Task: estimate the ωB97M-V without VV10//ωB97X-D3(BJ) result for gaseous LaCl2(NHMe) (name: dichloro(methylamido)lanthanum) (remark: not checked against measurements).
Answer: mean static electronic polarizability 14.3 Å³

Q: What does ωB97M-V without VV10//ωB97X-D3(BJ) give for gaseous As(NMe2) (name: (dimethylamido)arsenic) (remark: not checked against measurements; a ground state's spin is unsure)?
A: The mean static electronic polarizability is 10.6 Å³.

Task: estimate the ωB97M-V without VV10//ωB97X-D3(BJ) result for gaseous SiH(NSi2H6) (name: (disilylamido)hydridosilicon) (remark: not checked against measurements).
Answer: mean static electronic polarizability 13.6 Å³

Q: What does ωB97M-V without VV10//ωB97X-D3(BJ) give for gaseous YOBr (name: bromooxoyttrium) (remark: not checked against measurements)?
A: The mean static electronic polarizability is 8.89 Å³.

Task: estimate the ωB97M-V without VV10//ωB97X-D3(BJ) result for gaseous Re(OH)4 (name: tetrahydroxorhenium) (remark: not checked against measurements).
Answer: mean static electronic polarizability 9.49 Å³

Task: estimate the ωB97M-V without VV10//ωB97X-D3(BJ) result for gaseous Ni(allyl)2 (name: bis(allyl)nickel) (remark: not checked against measurements).
Answer: mean static electronic polarizability 14.8 Å³

Q: What does ωB97M-V without VV10//ωB97X-D3(BJ) give for gaseous Zr(MeCp)2 (name: bis(methylcyclopentadienyl)zirconium) (remark: not checked against measurements)?
A: The mean static electronic polarizability is 26.9 Å³.

Q: What does ωB97M-V without VV10//ωB97X-D3(BJ) give for gaseous GaMeF (name: fluoro(methyl)gallium) (remark: not checked against measurements)?
A: The mean static electronic polarizability is 7.16 Å³.

Q: What does ωB97M-V without VV10//ωB97X-D3(BJ) give for gaseous As(SiH3) (name: (silyl)arsenic) (remark: not checked against measurements)?
A: The mean static electronic polarizability is 9.39 Å³.

Q: What does ωB97M-V without VV10//ωB97X-D3(BJ) give for gaseous AlMe2(OSiH3) (name: dimethyl(siloxo)aluminium) (remark: not checked against measurements)?
A: The mean static electronic polarizability is 11.9 Å³.

Task: estimate the ωB97M-V without VV10//ωB97X-D3(BJ) result for gaseous SbMe3 (name: trimethylantimony) (remark: not checked against measurements).
Answer: mean static electronic polarizability 12.7 Å³

Task: estimate the ωB97M-V without VV10//ωB97X-D3(BJ) result for gaseous GaMe(PH3) (name: methyl(phosphine)gallium) (remark: not checked against measurements).
Answer: mean static electronic polarizability 13.1 Å³

Q: What does ωB97M-V without VV10//ωB97X-D3(BJ) give for gaseous Rh(NH2)(chd) (name: amido(1,3-cyclohexadiene)rhodium) (remark: not checked against measurements)?
A: The mean static electronic polarizability is 16.8 Å³.

Task: estimate the ωB97M-V without VV10//ωB97X-D3(BJ) result for gaseous BF(NH2) (name: amidofluoroboron) (remark: not checked against measurements).
Answer: mean static electronic polarizability 4.33 Å³

Task: estimate the ωB97M-V without VV10//ωB97X-D3(BJ) result for gaseous WO(OH) (name: hydroxooxotungsten) (remark: not checked against measurements).
Answer: mean static electronic polarizability 7.64 Å³

Q: What does ωB97M-V without VV10//ωB97X-D3(BJ) give for gaseous Fe(CO)3 (name: tricarbonyliron) (remark: not checked against measurements)?
A: The mean static electronic polarizability is 12.6 Å³.

Q: What does ωB97M-V without VV10//ωB97X-D3(BJ) give for gaseous SbH2(SiMe3) (name: dihydrido(trimethylsilyl)antimony) (remark: not checked against measurements)?
A: The mean static electronic polarizability is 16.9 Å³.

Task: estimate the ωB97M-V without VV10//ωB97X-D3(BJ) result for gaseous Ru(C6H6)(chd) (name: (benzene)(1,3-cyclohexadiene)ruthenium) (remark: not checked against measurements).
Answer: mean static electronic polarizability 23.9 Å³

Q: What does ωB97M-V without VV10//ωB97X-D3(BJ) give for gaseous GeMe3(NHtBu) (name: (tert-butylamino)trimethylgermane) (remark: not checked against measurements)?
A: The mean static electronic polarizability is 18.9 Å³.

Q: What does ωB97M-V without VV10//ωB97X-D3(BJ) give for gaseous Ru(allyl)Cl(CO)3 (name: (allyl)tricarbonylchlororuthenium) (remark: not checked against measurements)?
A: The mean static electronic polarizability is 19.1 Å³.

Task: estimate the ωB97M-V without VV10//ωB97X-D3(BJ) result for gaseous WCpH (name: (cyclopentadienyl)hydridotungsten) (remark: not checked against measurements).
Answer: mean static electronic polarizability 14.5 Å³

Q: What does ωB97M-V without VV10//ωB97X-D3(BJ) give for gaseous Zn(NMe2)2 (name: bis(dimethylamido)zinc) (remark: not checked against measurements)?
A: The mean static electronic polarizability is 14.6 Å³.

Task: estimate the ωB97M-V without VV10//ωB97X-D3(BJ) result for gaseous MoS3 (name: molybdenum trisulfide) (remark: not checked against measurements).
Answer: mean static electronic polarizability 16.1 Å³

Task: estimate the ωB97M-V without VV10//ωB97X-D3(BJ) result for gaseous InMe2(NiPr2) (name: (diisopropylamido)dimethylindium) (remark: not checked against measurements).
Answer: mean static electronic polarizability 21.8 Å³

Task: estimate the ωB97M-V without VV10//ωB97X-D3(BJ) result for gaseous Ni(CO)2(NMe3) (name: dicarbonyl(trimethylamine)nickel) (remark: not checked against measurements).
Answer: mean static electronic polarizability 15.8 Å³

Task: estimate the ωB97M-V without VV10//ωB97X-D3(BJ) result for gaseous CuBr (name: copper monobromide) (remark: not checked against measurements).
Answer: mean static electronic polarizability 6.89 Å³

Q: What does ωB97M-V without VV10//ωB97X-D3(BJ) give for gaseous AlS (name: aluminium monosulfide) (remark: not checked against measurements)?
A: The mean static electronic polarizability is 9.31 Å³.

Q: What does ωB97M-V without VV10//ωB97X-D3(BJ) give for gaseous In(OH2) (name: aquaindium) (remark: not checked against measurements)?
A: The mean static electronic polarizability is 13.7 Å³.

Q: What does ωB97M-V without VV10//ωB97X-D3(BJ) give for gaseous S(OH)2 (name: dihydroxosulfur) (remark: not checked against measurements)?
A: The mean static electronic polarizability is 4.85 Å³.

Task: estimate the ωB97M-V without VV10//ωB97X-D3(BJ) result for gaseous ZrCpF (name: (cyclopentadienyl)fluorozirconium) (remark: not checked against measurements).
Answer: mean static electronic polarizability 16.5 Å³

Task: estimate the ωB97M-V without VV10//ωB97X-D3(BJ) result for gaseous CuCl(PF3) (name: chloro(trifluorophosphine)copper) (remark: not checked against measurements).
Answer: mean static electronic polarizability 9.33 Å³

Task: estimate the ωB97M-V without VV10//ωB97X-D3(BJ) result for gaseous HfCl3(Me-amd) (name: trichloro(N,N'-dimethylacetamidinato)hafnium) (remark: not checked against measurements).
Answer: mean static electronic polarizability 21.6 Å³